Calculations on ZrAuZn4 [P6/mmm, No. 191] with r2SCAN meta-GGA yield a quadrupole coupling size (Zn) of 15.3 MHz and a highest NQR line (Zn) of 4.59 MHz.
With r2SCAN+U shifted to the HSE06 gap, we obtain for Cu7V6O19 [P-1, No. 2] a refractive index at 589 nm (at 23° from b) of 3.89, a refractive index at 589 nm (at 32° from a) of 3.94 and a refractive index at 589 nm (at 45° from c) of 4.63.
With r2SCAN+rVV10, we obtain for FrLiMnSe2 [I-4m2, No. 119] a net moment of 0.00 μB per atom.
Calculations on Cs3NaZn2Cl8 [P-3m1] with r2SCAN+rVV10 yield an energy of formation of -1.99 eV per atom.
With r2SCAN meta-GGA, we obtain for the 99Ru Mössbauer spectrum of Nb2Ni3Ru3 [Pmmm] a mean isomer shift against Ru metal of 0.03 mm/s.
With r2SCAN meta-GGA, we obtain for La2ScGaO6 [P21/c, No. 14] an electron density of states mass of 6.6 m_e, an effective density of conduction states at 300 K of 4.3e+20 per cm³, a distance to the next conduction band of 0.00 eV, a hole mass of 1.6 m_e, a hole density of states mass of 1.5 m_e and an effective density of valence states at 300 K of 4.6e+19 per cm³.
With HSE06 hybrid DFT, we obtain for InZrTe [P4/nmm] a calculated band gap of 0.00 eV.
Calculations on LaCuSi [I41md] with r2SCAN meta-GGA yield a nearest neighbours (Cu–Si) of 2.41 Å and a nearest neighbours (La–Cu) of 3.17 Å.
Calculations on Y2Rh12Si7 [P-3] with r2SCAN meta-GGA yield a shear modulus of 94.0 GPa, a Young's modulus of 245 GPa, a Poisson ratio of 0.30, a density of 8.63 g/cm³, a hydrostatic bulk modulus of 206 GPa and a universal anisotropy index of 0.34.
Calculations on KLiPaCl6 [P-31c] with HSE06 hybrid DFT yield a calculated least direct gap of 3.47 eV.
Calculations on CaFe4(PO4)4 [P1] with HSE06 hybrid DFT yield a sizes of the largest moments within atomic spheres (Fe) of 3.89 μB and a sizes of the largest moments within atomic spheres (O) of 0.12 μB.
With r2SCAN+U+rVV10, we obtain for KNaCoBr4 [P21/m, No. 11] an electron mass (at 3° from c) of 15 m_e.
With r2SCAN+rVV10, we obtain for K2TlSeS [P21/m, No. 11] a permittivity at 633 nm (ε1) of 3.6 and a permittivity at 633 nm (ε2) of 0.78.
Calculations on Mo2CoRh5 [Amm2, No. 38] with r2SCAN meta-GGA yield a volume of 13.7 Å³ per atom.
With r2SCAN meta-GGA, we obtain for CaMg7 [Fm-3m] an interband ε2 (3 eV) of 2.9 and an interband ε2 (5 eV) of 1.0.
With r2SCAN meta-GGA, we obtain for NiIn5 [Pmma] a shear modulus of 22.5 GPa, a Young's modulus of 60.0 GPa, a Poisson ratio of 0.33, a density of 7.87 g/cm³, a hydrostatic bulk modulus of 59.9 GPa and a universal anisotropy index of 0.14.
Calculations on C28H40B2N8Ni [P-1, No. 2] with r2SCAN+rVV10 yield an electron density of states mass of 18 m_e, an effective density of conduction states at 300 K of 1.9e+21 per cm³, a distance to the next conduction band of 1.30 eV, a hole density of states mass of 20 m_e, an effective density of valence states at 300 K of 2.2e+21 per cm³ and a distance to the next valence band of 0.30 eV.
Calculations on PbLuAuS3 [Cmcm, No. 63] with r2SCAN shifted to the HSE06 gap yield a refractive index at 589 nm (along a) of 3.13, a refractive index at 589 nm (along b) of 3.47 and a refractive index at 589 nm (along c) of 3.34.
Calculations on Sc6IrSn2 [P-62m, No. 189] with r2SCAN meta-GGA yield a mean Bader charge (Sc) of 1.39 e, a mean Bader charge (Ir) of -3.72 e and a mean Bader charge (Sn) of -2.32 e.
With r2SCAN meta-GGA, we obtain for TiRhGe [Ima2, No. 46] an energy of formation of -0.83 eV per atom.
Calculations on Ca2AuO2Cl [R-3m, No. 166] with HSE06 hybrid DFT yield a calculated least direct gap of 4.03 eV, a calculated band gap with spin-orbit coupling of 3.71 eV and a calculated least direct gap with spin-orbit coupling of 3.71 eV.
Calculations on Ca4Al2N [I41/amd, No. 141] with r2SCAN meta-GGA yield a unscreened plasma energy of free electrons of 2.45 eV, a least unscreened plasma energy over polarisations of 1.65 eV, a lowest plasmon of 10.88 eV, a sunlight absorbed by an opaque piece of 55 %, a daylight through a 10 nm film of 31 % and a width of hyperbolic range of 0.02 eV.
Calculations on MgRh3B [Imm2, No. 44] with r2SCAN meta-GGA yield a quadrupole coupling size (B) of 0.346 MHz and a highest NQR line (B) of 0.173 MHz.
Calculations on Ti5ZnGa3 [P63/mcm, No. 193] with r2SCAN meta-GGA yield a shear modulus of 78.7 GPa, a Young's modulus of 195 GPa, a Poisson ratio of 0.24, a density of 6.01 g/cm³, a hydrostatic bulk modulus of 124 GPa and a universal anisotropy index of 0.15.
With r2SCAN+U, we obtain for Na4ZnCr3O8 [R-3m, No. 166] a site moments (Cr) of 2.30 μB.
With HSE06 hybrid DFT, we obtain for Kurrol's salt (NaPO3) [P21/c, No. 14] a calculated least direct gap of 7.06 eV and a calculated band gap with spin-orbit coupling of 7.06 eV.
Calculations on Tl3Ce3ZrSe8 [R-3m, No. 166] with r2SCAN+rVV10 yield a distance to the next valence band of its spin of 0.00 eV and a distance to the valence top of the other spin of 0.66 eV.
With r2SCAN meta-GGA, we obtain for Ca11Pd4In9 [Cmmm] a mean Bader charge (Ca) of 1.32 e, a mean Bader charge (Pd) of -1.32 e and a mean Bader charge (In) of -1.03 e.
With r2SCAN meta-GGA, we obtain for TiMo3 [Fm-3m] a shear modulus of 68.6 GPa, a Young's modulus of 187 GPa, a Poisson ratio of 0.36, a density of 8.96 g/cm³, a hydrostatic bulk modulus of 230 GPa and a universal anisotropy index of 0.68.
Calculations on Sc2PtSi [Amm2, No. 38] with r2SCAN meta-GGA yield a unscreened plasma energy of free electrons of 3.63 eV, a least unscreened plasma energy over polarisations of 1.60 eV, a lowest plasmon of 14.54 eV, a plasmonic quality −ε1/ε2 at 633 nm of 0.02, a sunlight absorbed by an opaque piece of 44 % and a daylight through a 10 nm film of 25 %.
With r2SCAN meta-GGA, we obtain for Ti4SiN2S [P-6m2, No. 187] a states at the Fermi level per eV per atom of its element (Ti 3d) of 0.96, a states at the Fermi level per eV per atom of its element (Si 3p) of 0.26, a states at the Fermi level per eV per atom of its element (N 2p) of 0.062 and a states at the Fermi level per eV per atom of its element (S 3p) of 0.071.
Calculations on BaCuGa6 [P4/mmm, No. 123] with r2SCAN meta-GGA yield a shear modulus of 39.8 GPa, a Young's modulus of 99.2 GPa, a Poisson ratio of 0.25, a density of 6.52 g/cm³, a hydrostatic bulk modulus of 64.6 GPa and a universal anisotropy index of 0.10.